First-principles data

SCAN+rVV10 gives the tetragonal Ca3Pd2Au(110) surface (P4/mmm, tetragonal) (9.9 Å thin film) (remark: doubtful: it includes the strain energy of another functional's geometry) a surface energy per unit area of 0.9 J/m^2. PBEsol predicts that the orthorhombic Nb3B4(100) surface (Immm, orthorhombic) (6.3 Å thin film) has a theoretical Eg of 0.0 eV. Measurements on bulk Nb3B4 (Immm) find a band gap of 0 eV (metallic, no gap). LDA predicts that the orthorhombic ScZnSn(010) surface (Pnma, orthorhombic) (8.6 Å thin film) has a WF of 4.0 eV. PBEsol+DMFT gives the orthorhombic Nb3Pd(010) surface (Cmmm, orthorhombic) (6.6 Å thin film) a maximum PM-phase persistent d-shell moment of 0.241 Bohr magnetons, a max. instantaneous d moment of 1.817 Bohr magnetons and a quasiparticle mass enhancement of 1.158. PBEsol gives lead on the copper site (site 1 of 2) in orthorhombic Cu2InAlO4 (Pmma, orthorhombic) (1/8 substitution) an energy of substitution of 1.0 eV. PBEsol predicts that the orthorhombic TiRh(001) surface (Cmcm, orthorhombic) (8.5 Å thin film) has a mean density of states in a window of roughly ±0.2 eV centred on EF of 0.847 states/eV per atom. HSE06+D3 predicts that a sheet of Ti2SnPtSe8 (C2/m) (2 layers) has a conduction band minimum below the vacuum level of 5.2 eV. HISS gives neutral interstitial oxygen in tetragonal Cu2In3Ga (P-4m2, tetragonal) (supercell size: 24 atoms) a mean density of states in a window of roughly ±0.4 eV centred on EF of 0.261 states/eV per atom. optPBE-vdW predicts that the orthorhombic GeSi3C3Sn(010) surface (Amm2, orthorhombic) (6.9 Å thin film) (remark: doubtful) has a mean density of states in a window of roughly ±0.2 eV centred on EF of 0.424 states/eV per atom. GAM gives tellurium on the sulfur site (site 2 of 6) in rhombohedral Cd7S6Se (R3m, rhombohedral) (1/18 substitution) (remark: doubtful: it includes the strain energy of another functional's geometry) an energy of substitution of 0.6 eV. r2SCAN+SOC gives As substituting for Pd in B2 PdCu (Pm-3m) (1 in 16) (remark: doubtful) a mean density of states in a window of roughly ±0.4 eV centred on EF of 0.577 states/eV per atom. r²SCAN gives the (001) surface of Sc2SiSe (Cmcm) (5.6 Å film) a surface energy per unit area of 1.3 J/m^2. HSE06 predicts that tetragonal CdZnSi2As4 (I-4, tetragonal) has a theoretical width of the largest electronic gap close to EF of 1.702 eV and a theoretical E_LUMO − E_HOMO of 1.702 eV. HSE06 gives sodium on the lead site (site 1 of 2) in orthorhombic red lead (Pbam, orthorhombic) (1/12 substitution) a theoretical width of the largest electronic gap close to EF of 1.288 eV and a theoretical E_LUMO − E_HOMO of 0.000 eV. When undoped Pb3O4 (red lead, P42/mbc) is measured, the band gap is 2.25 eV. PBEsol gives the tetragonal Nb6MoCr(100) surface (I4/mmm, tetragonal) (4.5 Å thin film) (remark: doubtful) a mean density of states in a window of roughly ±0.2 eV centred on EF of 1.393 states/eV per atom. WC gives orthorhombic Co3Ag (Pmmn, orthorhombic) a mean density of states in a window of roughly ±0.4 eV centred on EF of 1.141 states/eV per atom, a spin polarisation in the vicinity of the Fermi level of -73.23 % and a highest spin moment of any atom of 1.763 Bohr magnetons.